Task: estimate the rMS-RPBEl result for a neutral Hf vacancy (site 2 of 2) in Hf4GeC2S (space group P-6m2) (32-atom cell).
Answer: near-Fermi-level density of states (DOS, window half-width ≈ 0.4 eV) 0.274 states/eV per atom

Task: estimate the r2SCAN+D3(BJ)-ATM result for Ba5Bi3 (space group #193).
Answer: near-Fermi-level density of states (DOS, window half-width ≈ 0.4 eV) 0.398 states/eV per atom

Q: What does LDA give for Nb2MoZn (space group #123)?
A: The near-Fermi-level density of states (DOS, window half-width ≈ 0.4 eV) is 0.601 states/eV per atom.

Q: What does LDA give for a neutral Sn interstitial in Ag12InSn3 (space group P4/mmm) (32-atom cell)?
A: The near-Fermi-level density of states (DOS, window half-width ≈ 0.4 eV) is 0.316 states/eV per atom.

Q: What does HSE06 give for a P_{i}× center in In2AlPAs2 (space group #164) (24-atom cell)?
A: The near-Fermi-level density of states (DOS, window half-width ≈ 0.4 eV) is 0.188 states/eV per atom.

Task: estimate the PBEsol result for a Bi_{Si} center in PtSi2 (space group #58) (1 in 16).
Answer: near-Fermi-level density of states (DOS, window half-width ≈ 0.4 eV) 0.314 states/eV per atom

Q: What does optB88-vdW give for a neutral C-on-Al antisite (site 1 of 2) in Hf4Nb2Al3C3 (space group C2/c) (24-atom cell)?
A: The near-Fermi-level density of states (DOS, window half-width ≈ 0.4 eV) is 0.374 states/eV per atom.

Task: estimate the HSE12s result for ordered BaZnGe0.5Sn0.5 (space group #187).
Answer: near-Fermi-level density of states (DOS, window half-width ≈ 0.4 eV) 0.225 states/eV per atom